Calculated properties

Task: estimate the r2SCAN result for the (11-20) surface of ScAu2Zn2Ga in P-3m1 (8.9 Å film).
Answer: E_vac − E_F 4.27 eV

Task: estimate the LDA result for a C atom occupying an O lattice site in cubic La₆Sn₂NO in Fm-3m (on 1 of 4 sublattice sites) (remark: doubtful: it includes the strain energy of another functional's geometry).
Answer: substitution energy E_sub 6.47 eV

Q: What does MS2 give for neutral Ga on the In site (site 1 of 2) in rhombohedral In₂Ga₃AlN₆ in R3 (24-site supercell)?
A: The calculated maximum gap around the Fermi energy is 1.383 eV and the calculated HOMO-LUMO gap is 1.383 eV.

Task: estimate the PBEsol result for a P atom occupying a C lattice site (site 2 of 2) in monoclinic LiC₂O₂ in C2/m (on 1 of 20 sublattice sites).
Answer: substitution energy E_sub 0.79 eV

Q: What does PBEsol give for a (110) film of Ti3Fe2Pd (about 8 Å thick (on the ordered crystal's own axes), with Co for the outermost Fe)?
A: The E_vac − E_F is 4.22 eV.

Q: What does SG4 give for Ta3Mo3C4 in P4mm?
A: The density of states within about 0.2 eV of the Fermi energy is 0.511 states/eV per atom.

Q: What does HSE06 give for the cubic Rh₃Ni(1 1 1) surface in Pm-3m (8.6 Å thick film) (remark: doubtful: it includes the strain energy of another functional's geometry)?
A: The surface formation energy is 1.78 J/m2.

Q: What does LDA give for the (010) surface of Nb5Al in Cmmm (20.4 Å film)?
A: The calculated VBM–CBM gap is 0.00 eV.

Task: estimate the LDA result for the rhombohedral ScInSe₂(11-20) surface in R-3m (3.9 Å thick film).
Answer: calculated VBM–CBM gap 1.69 eV

Task: estimate the PBEsol result for the rhombohedral HNiOCl(0 1 0) surface in R3m (9.7 Å thick film).
Answer: magnetic moment 0.50 μ_B/atom

Task: estimate the MACE-MPA-0 (machine-learned potential) result for NbCr7 in C2/m.
Answer: cell volume per atom 12.7 Å³/atom

Q: What does r2SCAN give for a W atom occupying an Y lattice site in cubic yttrium hexaboride in Pm-3m (on 1 of 4 sublattice sites)?
A: The lattice constant a is 4.092 angstrom, the avg. dopant–NN distance (24 neighbors) is 3.029 angstrom and the atomic volume change ΔΩ/Ω_0 is 0.154 %.

Q: What does r2SCAN give for Ta substituting for Te in TeO3 in R-3c (6.25% Ta)?
A: The lattice constant a is 4.967 angstrom, the cell parameter along the c axis is 13.13 angstrom, the avg. dopant–NN distance (6 neighbors) is 1.957 angstrom and the atomic volume change ΔΩ/Ω_0 is 1.265 %.

Task: estimate the HSE06 result for the tetragonal MgCd₄O₅(0 0 1) surface in I4/m (9.2 Å thick film).
Answer: average nearest-neighbor distance 2.210 angstrom, height difference between the highest and lowest nuclei in the film 6.943 angstrom and shortest interatomic distance d_min 2.100 angstrom

Task: estimate the PBEsol result for the hexagonal Zr₃Ti₃Ge₂Si(10-10) surface in P-62m (18.2 Å thick film).
Answer: E_vac − E_F 3.64 eV

Task: estimate the optB88-vdW result for the tetragonal CaCoNiGe₂(1 0 0) surface in I-4m2 (7.9 Å thick film) (remark: doubtful).
Answer: E_vac − E_F 3.93 eV

Task: estimate the r2SCAN result for a Ru atom occupying a Zr lattice site in AlB2-type zirconium diboride (on 1 of 8 sublattice sites).
Answer: density of states within about 0.4 eV of the Fermi energy 0.227 states/eV per atom

Task: estimate the vdW-DF3-opt1 result for a Zn atom occupying a Cu lattice site in tetragonal YCuOSe in P4/nmm (on 1 of 8 sublattice sites) (remark: doubtful: it includes the strain energy of another functional's geometry).
Answer: substitution energy E_sub 1.11 eV

Task: estimate the PBEsol result for triclinic Fe₃In₂Si₃ in P-1.
Answer: heat of formation -0.20 eV/atom

Q: What does PBEsol give for Zr substituting for Ta (site 2 of 2) in Ta4VMoC4 in P-1 (1 in 12)?
A: The density of states within about 0.4 eV of the Fermi energy is 0.535 states/eV per atom.

Task: estimate the r2SCAN result for a vanadium atom occupying a Ti lattice site (site 2 of 2) in gamma-trititanium pentoxide (on 1 of 12 sublattice sites).
Answer: substitution energy E_sub 0.70 eV

Q: What does PET-OMAD-S (machine-learned potential) give for cubic Sc₂PdAg in Fm-3m?
A: The cell volume per atom is 18.3 Å³/atom.

Q: What does PBEsol give for the cubic Cs₂PoI₆(1 1 1) surface in Fm-3m (13.5 Å thick film)?
A: The ionisation energy is 5.75 eV.

Q: What does TASK give for the tetragonal PtGaAl₄(1 1 0) surface in I4₁/amd (6.3 Å thick film)?
A: The E_vac − E_F is 4.55 eV.